Simulation summary

Calculations on Cd3ZnSe2Te2 in R3m with HSE yield a volume per atom of 31 Å^3/atom.
Calculations on Si4C3Ge in P-43m (at 4 GPa) with WC yield a volume per atom of 12 Å^3/atom.
With SevenNet-0 (machine-learned potential), we obtain for orthorhombic AuInNiPd in Pmmm (under biaxial strain of -3% in the (001) plane) (remark: doubtful: it relaxed to a cell whose proportions differ from the given one's by over 8%) a volume per atom of 16 Å^3/atom.
Calculations on tetragonal LiRh₂Zr in P4/mmm with PET-OMat-S (machine-learned potential) yield a volume per atom of 15 Å^3/atom.